Simulation summary

DFT-r2SCAN run on wurtzite BeS finished: Kurtz–Perry effective second-harmonic generation coefficient dKP = 1.66 pm/V, largest nonlinear optical coefficient d with fundamental and second harmonic polarised in the same direction = 3.80 pm/V, nonlinear optical Miller delta δM = 0.027 pm/V
DFT-r2SCAN run on Mg2InVN4 in Pmn2_1 finished: Kurtz–Perry effective second-harmonic generation coefficient dKP = 8.68 pm/V, largest nonlinear optical coefficient d with fundamental and second harmonic polarised in the same direction = 13.0 pm/V, nonlinear optical Miller delta δM = 0.078 pm/V
DFT-r2SCAN run on AgAl3As2Se2 in P-4m2 finished: Kurtz–Perry effective second-harmonic generation coefficient dKP = 11.0 pm/V, largest nonlinear optical coefficient d with fundamental and second harmonic polarised in the same direction = 15.1 pm/V, nonlinear optical Miller delta δM = 0.050 pm/V
DFT-r2SCAN run on CsTbSiS4 in P212121 finished: Kurtz–Perry effective second-harmonic generation coefficient dKP = 0.61 pm/V, largest nonlinear optical coefficient d with fundamental and second harmonic polarised in the same direction = 0.83 pm/V, nonlinear optical Miller delta δM = 0.016 pm/V
DFT-r2SCAN run on W2TeSe3 in P3m1 finished: Kurtz–Perry effective second-harmonic generation coefficient dKP = 16.2 pm/V, largest nonlinear optical coefficient d with fundamental and second harmonic polarised in the same direction = 25.2 pm/V, nonlinear optical Miller delta δM = 0.010 pm/V
DFT-r2SCAN run on W2SeS3 in P-6m2 finished: Kurtz–Perry effective second-harmonic generation coefficient dKP = 2.99 pm/V, largest nonlinear optical coefficient d with fundamental and second harmonic polarised in the same direction = 4.33 pm/V, nonlinear optical Miller delta δM = 0.003 pm/V
DFT-r2SCAN run on Zr3Ni4Bi4 in I-42m finished: Kurtz–Perry effective second-harmonic generation coefficient dKP = 216 pm/V, largest nonlinear optical coefficient d with fundamental and second harmonic polarised in the same direction = 295 pm/V, nonlinear optical Miller delta δM = 0.030 pm/V
DFT-r2SCAN run on IrNb3(PO4)6 in R3 finished: Kurtz–Perry effective second-harmonic generation coefficient dKP = 19.5 pm/V, largest nonlinear optical coefficient d with fundamental and second harmonic polarised in the same direction = 27.5 pm/V, nonlinear optical Miller delta δM = 0.832 pm/V
DFT-r2SCAN run on Ag3VSe3S in R3m finished: Kurtz–Perry effective second-harmonic generation coefficient dKP = 9.05 pm/V, largest nonlinear optical coefficient d with fundamental and second harmonic polarised in the same direction = 11.6 pm/V, nonlinear optical Miller delta δM = 0.069 pm/V
DFT-r2SCAN run on Mg4TeSe2S in P-4m2 finished: Kurtz–Perry effective second-harmonic generation coefficient dKP = 3.29 pm/V, largest nonlinear optical coefficient d with fundamental and second harmonic polarised in the same direction = 4.50 pm/V, nonlinear optical Miller delta δM = 0.085 pm/V
DFT-r2SCAN run on Lu(CH3ON)2(HCO2)3 in C2 finished: Kurtz–Perry effective second-harmonic generation coefficient dKP = 0.24 pm/V, largest nonlinear optical coefficient d with fundamental and second harmonic polarised in the same direction = 0.37 pm/V, nonlinear optical Miller delta δM = 0.060 pm/V
DFT-r2SCAN run on Cu2ZnSiSe2S2 in Fmm2 finished: Kurtz–Perry effective second-harmonic generation coefficient dKP = 12.3 pm/V, largest nonlinear optical coefficient d with fundamental and second harmonic polarised in the same direction = 21.3 pm/V, nonlinear optical Miller delta δM = 0.045 pm/V